First-principles data

Y<sub>4</sub>S<sub>3</sub>O<sub>4</sub> (Amm2, orthorhombic) by PBEsol → energy of formation -3.00 eV per atom